{"compound": "1T-hafnium(IV) sulfide", "space_group": "P-3m1", "system": "two-dimensional (2D) nanosheet, 1-layer slab", "method": "PBE+D3(BJ)", "electron affinity χ [eV]": 5.1}
{"compound": "silicon(IV) sulfide", "system": "thin film exposing the (110) face, ~10 Å thick, outermost S replaced by O", "method": "DFT (LDA)", "electron affinity χ [eV]": 4.4}
{"compound": "(11-20)-oriented zinc germanium dinitride surface", "space_group": "R3m", "system": "8.0 Å thick film", "method": "DFT-PBEsol", "electron affinity χ [eV]": 5.1}
{"compound": "(11-20)-oriented Zn3SeTe2 surface", "space_group": "P3m1", "system": "4.3 Å thick film", "method": "PBEsol+D3", "electron affinity χ [eV]": 2.9}
{"compound": "Bi2Sb2Se3Te3", "system": "sheet", "method": "DFT (r2SCAN)", "electron affinity χ [eV]": 4.6}
{"compound": "1T-stannic sulfide", "system": "two-dimensional (2D) nanosheet, 2-layer", "method": "DFT (r2SCAN)", "electron affinity χ [eV]": 5.2, "expt.": "SnS2 (P-3m1): electron affinity 4.16 eV (single crystal, 300 K, slight surface contamination, possible band bending, XPS and IPES)"}
{"compound": "TaSiC2", "space_group": "R3m", "system": "(11-20) surface, 6.4 Å film", "method": "DFT-PBEsol", "electron affinity χ [eV]": 4.1}
{"compound": "(11-20)-oriented aluminum(III) oxide surface", "space_group": "R3m", "system": "6.0 Å thick film", "method": "hybrid DFT (HSE06)", "electron affinity χ [eV]": 2.0, "expt.": "Al2O3 (amorphous): electron affinity 3 eV"}
{"compound": "GeAsSe", "system": "neutral vacant Ge site (site 1 of 2) in a sheet, cell size N_atoms = 24", "method": "DFT (r2SCAN)", "electron affinity χ [eV]": 4.3}
{"compound": "(110)-oriented zinc blende mercury(II) selenide surface", "space_group": "F-43m", "system": "17.4 Å thick film", "method": "hybrid DFT (HSE06)", "electron affinity χ [eV]": 5.1}
{"compound": "ordered Hf0.75Ti0.25Se2", "space_group": "C2/m", "system": "two-dimensional (2D) nanosheet, 1-layer slab", "method": "r2SCAN+SOC", "electron affinity χ [eV]": 5.3}
{"compound": "germanium(II) sulfide", "system": "neutral vacant Ge site in a sheet, cell size N_atoms = 32", "method": "HSE06@PBE", "electron affinity χ [eV]": 5.0}